First-principles data

TiNi4Al5 (P4/mmm), +1% biaxial strain in the (001) plane
functional: HSE12
calculated energy band gap: 0.00 eV

lutetium gallium oxide LuGaO3 (Imma)
functional: HSE06
calculated energy band gap: 5.31 eV

Mg2Ca6CN (P4/mmm), at 1 GPa
functional: PBEsol
calculated energy band gap: 0.00 eV

Rh7Al (Fm-3m)
functional: HSE06
calculated energy band gap: 0.00 eV

barium calcium titanium oxide BaCaTi2O6 (Pmm2)
functional: GW (G0W0@r2SCAN)
calculated energy band gap: 3.99 eV

Co2IrNi3Ga2 intermetallic (P-4m2), -0.75% biaxial strain in the (001) plane
functional: AM05
calculated energy band gap: 0.00 eV

Fr2AsOF5 (I4mm), -2.4% uniaxial strain along [110], other dimensions held
functional: HSE06
calculated energy band gap: 5.20 eV

rhombohedral AlBiO3 (R3c), +2% biaxial strain in the (10-10) plane
functional: GW (G0W0@HSE06)
remark: doubtful: the step to a band edge, which was taken from another method's bands, may not hold here
calculated energy band gap: 4.40 eV

Y2AuCu intermetallic (Fm-3m)
functional: r2SCAN
calculated energy band gap: 0.00 eV

ScMnPb (P4/nmm)
functional: HSE06
calculated energy band gap: 0.00 eV

CrReO6 (P4/mmm), on the lattice of CrMoO6
functional: LAK
calculated energy band gap: 0.00 eV

Pb2SnS3 (Pmmn), +1% biaxial strain in the (001) plane
functional: evGW0@r2SCAN
calculated energy band gap: 1.21 eV

Be5Hg3S7Se (P3m1), +1.6% biaxial strain in the (10-10) plane
functional: HSE06
calculated energy band gap: 1.13 eV

iridium diboride (Pmmn), at 20 GPa
functional: TASK
calculated energy band gap: 0.00 eV

Hf2Zr4RuSn2 (Amm2)
functional: HISS
calculated energy band gap: 0.00 eV

titanium cobalt arsenide TiCo2As2 (P-3m1), +1.5% uniaxial strain along [1-100]
functional: HSE06
calculated energy band gap: 0.00 eV